DFT results

Task: estimate the optB88-vdW on rev-vdW-DF2 geometries result for an ordered monolayer of the amine C12H27N (R-NH2 → RNH2*, R = dodecyl) on TiO2(101) (anatase, clean surface) (3.45 molecules per square nanometre, with 2 in the computational cell) (remark: not checked against measurements).
Answer: energy of reaction per attached molecule starting from the unfunctionalised substrate and the gas (negative if downhill) -2.57 eV

Task: estimate the r²SCAN-D4//ωB97X-D3(BJ) result for the gas-phase ion-pair formation e⁻ + BBr3(SMe2) → BBr3⁻ + Me2S⁺ + e⁻ (remark: not checked against measurements).
Answer: thermochemical threshold E_th(0 K) 8.17 eV

Task: estimate the B2GP-PLYP-D3(BJ)//ωB97X-D3(BJ) result for SO(OH) → SO + OH (gas phase) (remark: not checked against measurements).
Answer: bond dissociation energy at 0 K 2.77 eV

Q: What does r²SCAN+rVV10 give for a polar o-phase (Pca21) Hf0.5Zr0.5O2 (110) film with 8 layers of metal ions and vacuum on both sides (c-axis polarization, alternating hafnium and zirconium planes, HF uptake of 1 per 37 Å² per side) (remark: not checked against measurements)?
A: The surface excess stress parallel to the cell edge of length 5.06 Å (positive values indicate tension) is -1.77 N/m, the τ_⊥ (surface stress normal to the 5.06 Å cell edge, tension positive) is 0.71 N/m and the magnitude of the surface shear stress along the 5.06 Å cell edge is 0.01 N/m.

Task: estimate the r²SCAN with a full core hole result for an O atom (neighbours Ga at 1.96 Å (which has 4 O), Zn at 2.01 Å (4 O), In at 2.05 Å (4 O); 1.81 Å from the defect) at an O vacancy (charge +2; the missing O was bonded to 3 In and 1 Ga; nearest metals Ga at 1.6 Å, In at 2.1 Å, In at 2.5 Å, In at 2.8 Å and In at 3.3 Å) in a-In–Ga–Zn–O with cation ratio In:Ga:Zn = 4:1:1 (spectrum broadened by 1 eV, photon energies calibrated using the experimental ZnO peak) (remark: not checked against measurements; a learned potential made the glass).
Answer: absolute height of the 1st of 4 peaks in the oxygen K-edge absorption spectrum 1.07 Mb, absolute height of the 2nd of 4 peaks in the oxygen K-edge absorption spectrum 0.67 Mb, oxygen K-edge X-ray absorption cross section at peak 3 of 4 0.47 Mb and maximum cross-section of the 4th of 4 peaks in the O K-edge absorption spectrum 0.54 Mb

Task: estimate the PBEsol result for Mn at the Cu(111)/Ti(0001) coincidence interface (solute coverage 1 atom per 0.66 nm², 4:3 coincidence cell, 30° rotation, Ti strained -0.6% and -0.6%) (remark: not checked against measurements; an idealized interface, with no sites tried inside the Ti).
Answer: ΔE_seg for the most stable segregation site, bulk Cu substitutional reference (negative = attractive) -0.10 eV

Task: estimate the r²SCAN result for an O vacancy–H complex near the amorphous Al2O3/bixbyite In2O3(001) interface (in bixbyite In2O3, 2.4 Å from interface 1) (remark: one site in one model; not checked against measurements).
Answer: binding energy (positive if bound) relative to interstitial H 7.3 Å into the bixbyite In2O3 (Fermi level at the CBM of bixbyite In2O3) -0.01 eV

Q: What does r²SCAN give for CaHg3 in P63/mmc, no. 194 (after r2SCAN structural relaxation)?
A: The ⟨v_F⟩ is 9.24 ×10⁵ m/s.

Q: What does optB88-vdW//rev-vdW-DF2 give for HBr on I-precovered Mo(110) (6.2 I/nm²) (A = 1.12 nm²) (remark: the same calculation in rev-vdW-DF2 missed its lab check on clean surfaces)?
A: The energy of adsorption (negative = exothermic) is -0.27 eV and the change in adsorbate binding energy from the clean surface (positive = weakened, negative = strengthened) is 0.24 eV.

Q: What does RPBE ΔSCF on r²SCAN+rVV10 geometries give for a Cl atom (bonded to 4 Cu of the surface) of reacted MoO2Cl2 (split into ClMoO2 (on Cu) and Cl (on Cu)) on bare Cu(100) (coverage 0.99 per nm²) (remark: not checked against measurements; other products may be lower)?
A: The ΔE_B(Cl 2p3/2) relative to Mo-bonded Cl in MoO2Cl2 gas with the surface's pre-adsorption work function added is -3.29 eV.

Q: What does rev-vdW-DF2//r²SCAN+rVV10 give for the etch step *Al + *OH + HCl(g) → *Al-Cl + H2O(g) (HCl turning OH into H2O; once the site has reacted with 1 HCl) on bare α-Al2O3(0001) (1.37 nm² cell) (remark: not checked against measurements; a barrierless path may exist; the barrier may be largely the molecule's release from another site)?
A: The forward activation barrier starting from the adsorbed reactant is 0.50 eV, the energy of the TS referenced to the separated reactants is -0.33 eV, the reverse activation barrier relative to the adsorbed products is 0.62 eV and the effective activation energy E_a,eff (largest uphill climb from any state to a later one, desorption included) is 1.39 eV.

Task: estimate the r²SCAN+rVV10 result for the etch step (*O)3SiF + SF4(g) → (*O)2SiF2 + *OSF3 (SF4 breaking the Si-O back bond) on amorphous SiO2 with a surface OH concentration of 4.1 × 10¹⁴ cm⁻² (attack on the 1.60 Å bond of the Si with pre-reaction bonds to F (1.58 Å) and O (1.60, 1.61, 1.63 Å), in a cell of 1.45 nm²) (remark: one patch of a glass that a learned potential made; one site of one small amorphous model; the reference surface relaxed to a lower form; the surface is metastable, as it has a lower form).
Answer: ZPE(TS) − ZPE(adsorbed reactant) 0.00 eV, zero-point energy correction to the TS energy with respect to the isolated reactants 0.02 eV, ΔE_ZPE of adsorption into the pre-reaction state 0.02 eV and ΔZPE_rxn (separated reactants → product) 0.02 eV

Q: What does HSE06 on r²SCAN geometries give for an In atom (bonded to 5 O; 3.28 Å from the defect) at an O vacancy (charge +2; the missing O was bonded to 4 In; nearest metals In at 2.3 Å, In at 2.3 Å, In at 2.6 Å, In at 2.6 Å and In at 3.3 Å) in a-In–Ga–Zn–O with cation ratio In:Ga:Zn = 4:2:3 (remark: such values missed their lab check, which had only other elements; a learned potential made the glass)?
A: The ¹¹⁵In quadrupolar coupling constant C_Q is -116 MHz.

Q: What does rev-vdW-DF2//r²SCAN+rVV10 give for tetrakis(dimethylamido)hafnium adsorbed on a full inhibitor layer of trimethoxy(propyl)silane (bound by Si(nPr)(OMe)3 + H* → SiC5H13O2* + CH4O; 2.5 per nm²), less one molecule per cell, on amorphous HfO2 with 6.7×10¹⁴ OH/cm² (supercell area of 1.19 nm²) (remark: not checked against measurements; one patch of a glass that a learned potential made)?
A: The adsorption energy for molecular (undissociated) adsorption, negative if favorable is -0.79 eV.

Q: What does BEEF-vdW on rescaled rev-vdW-DF2 geometries give for substitutional Br on one Al site 1.1 Å below the Al-terminated Al3Ta(110) surface (Br displaced from the lattice site after relaxation) (remark: the same calculation in rev-vdW-DF2 missed its lab check on pure metals; metastable, as the impurity lies lower away from the site)?
A: The substitution energy of Br for Al (Br referenced to gas-phase HBr minus ½ H2, Al to solid Al) is 2.05 eV and the segregation energy E_seg with respect to the same type of site at a depth of 4.0 Å (negative if this site is favoured) is -2.20 eV.

Q: What does HSE06 on r²SCAN geometries give for an In atom (bonded to 6 O at 2.03 to 2.39 Å) in a-In–Ga–Zn–O with cation ratio In:Ga:Zn = 2:1:3 (pristine, quenched model 2) (remark: such values missed their lab check, which had only other elements; a learned potential made the glass; the sign means little, as η is near 1)?
A: The ¹¹⁵In quadrupolar coupling constant C_Q is 219 MHz.

Q: What does r²SCAN with half a core hole give for an O atom (neighbours Zn at 2.07 Å (which has 4 O), In at 2.14 Å (6 O), In at 2.18 Å (6 O), In at 2.18 Å (6 O)) in amorphous In-Zn mixed oxide with a molar In-to-Zn ratio of 1:3 (defect-free, melt-quenched sample 4, broadened by 1 eV, energy scale aligned to the experimental peak of ZnO) (remark: such values missed their lab check; a learned potential made the glass)?
A: The oxygen K-edge XAS onset (0.25 Mb cross-section threshold) is 531.75 eV, the O K-edge XAS centroid (528–548 eV) is 538.47 eV, the energy position of peak 1 of 3 in the O K-edge X-ray absorption near-edge structure is 534.3 eV, the energy of the 2nd of 3 peaks in the O K-edge XANES is 538.0 eV and the O K-edge absorption peak energy (3rd of 3 peaks) is 540.1 eV.

Task: estimate the rev-vdW-DF2//r²SCAN+rVV10 result for the reaction Zn(HCOO)* + Cl* + HCOOH(g) → Zn(HCOO)2* + HCl(g) at a top Zn atom (originally bonded to 4 Cl) on ZnCl2(100) (δ polymorph) (cell area 1.82 nm²) (remark: not checked against measurements).
Answer: ΔE_rxn for the ligand-uptake step 0.30 eV

Task: estimate the RPBE//rev-vdW-DF2 result for atomic Co adsorbed on Co/Si-terminated CoSi(100) precovered with 12.8 Si per nm² (A = 1.56 nm²) (remark: the same calculation in rev-vdW-DF2 missed its lab check on clean surfaces; the surface itself rearranges; the layer rearranges into a higher form than its reference, and a lower one may exist).
Answer: E_form relative to bulk Co -0.32 eV

Task: estimate the binary-encounter-Bethe (BEB) theory on Hartree-Fock orbitals with an ωB97M-V threshold result for gaseous WF4Cl2 (name: dichlorotetrafluorotungsten) (remark: not checked against measurements; Hartree-Fock's electronic state may differ from DFT's).
Answer: maximum total electron-impact ionization cross section 12.3 Å² and electron kinetic energy at the ionisation cross-section peak (E_peak) 98 eV

Q: What does PBEsol ΔSCF on HSE06 geometries give for an O atom (bonded to 2 Si at 1.61 to 1.62 Å with an angle of 130°; 6.2 Å into the amorphous SiO2 from the interface at the N face (000-1) of Al0.25Ga0.75N) in a stack of SiO2/Al0.25Ga0.75N stack with interfaces on the polar Al0.25Ga0.75N faces (remark: atoms' shifts narrowly missed their lab check; one small model of the interface)?
A: The O 1s CLS vs. mean BE inside a-SiO2 is -0.02 eV, the initial-state component of the oxygen 1s chemical shift from the mean peak position inside the amorphous SiO2 is -0.14 eV and the O 1s final-state shift vs. the mean BE inside the a-SiO2 layer is 0.12 eV.

Q: What does r²SCAN give for V5Si3 in I4/mcm, no. 140 (after r2SCAN structural relaxation)?
A: The areal ballistic conductance for transport normal to the (001) plane is 0.269 ×10¹⁵ S/m², the areal ballistic conductance for transport normal to the (100) plane is 0.273 ×10¹⁵ S/m², the areal ballistic conductance for transport normal to the (110) plane is 0.286 ×10¹⁵ S/m², the areal ballistic conductance for transport normal to the (101) plane is 0.282 ×10¹⁵ S/m² and the areal ballistic conductance for transport normal to the (111) plane is 0.286 ×10¹⁵ S/m².

Task: estimate the r²SCAN result for an O atom (bonded to 3 In and 1 Zn; 2.66 Å from the defect) at an O vacancy (charge 0; the missing O was bonded to 3 In and 1 Zn; nearest metals In at 1.7 Å, Zn at 2.0 Å, In at 2.5 Å, In at 2.9 Å and In at 2.9 Å) in reduced-density amorphous InGaZnO4 (ρ = 5.53 g cm⁻³) (remark: such values missed their lab check; a learned potential made the glass).
Answer: C_Q(¹⁷O) -3.38 MHz and asymmetry parameter η of the electric field gradient tensor 0.85

Task: estimate the optB88-vdW//r²SCAN+rVV10 result for the reaction HfI4 → HfI3* + I* at a full inhibitor layer of acetic acid (bound by AcOH → C2H3O2* + ½ H2; 7.4 per nm²) on bare W(110) surface (supercell area of 1.48 nm²) (remark: not checked against measurements; from a constrained structure, not a true saddle).
Answer: transition-state energy referenced to the reactants at infinite separation 3.85 eV, E_TS − E_IS, with the adsorbed state as initial state (IS) 4.48 eV and ΔE‡ shift of the TS level by the inhibitor (inhibited − uninhibited, best site on each) 8.32 eV